Computed values

r2SCAN+rVV10 run on K₃NaMg₂Si₂O₈ (101) in Pca2₁, No. 29 (remark: may be polar) finished: surface energy = 1.0 J/m2